DFT results

When BiSbTe$_{3}$ (space group P2/m) is calculated with PBE+D3(BJ) (remark: doubtful: the gap is so narrow that the bands may be crossed or inverted), the calculated band gap is 0.06 eV.

We ran r²SCAN on an atomically thin sheet of Hf$_{3}$ZrSe$_{8}$ and found that its calculated band gap is 0.96 eV.

We ran GGA-PBE on the (110) surface of CoNiAl2 (space group P4/mmm) (6.1 Å film) and found that its calculated band gap is 0.00 eV.

We ran GGA-PBEsol on the CoPdNi (110) surface (space group I4mm) (9.2 Å thick layer) and found that its calculated band gap is 0.00 eV.

We ran PBE0@PBE on the MgSn$_{2}$O$_{3}$ (010) surface (space group P2$_{1}$/m) (8.0 Å thick layer) and found that its calculated band gap is 2.66 eV.

We ran r²SCAN on SnGe$_{2}$SiO$_{8}$ (space group P2) and found that its calculated band gap is 2.48 eV.

When CdZn$_{3}$S$_{2}$O$_{2}$ (space group Amm2) is calculated with HSE06+D3(BJ)-ATM, the calculated band gap is 2.25 eV.

We ran PBE0@PBE on Al2O3 (space group R3m) and found that its calculated band gap is 6.75 eV. When Al2O3 (phase not stated) is measured, the band gap is 8.86 eV.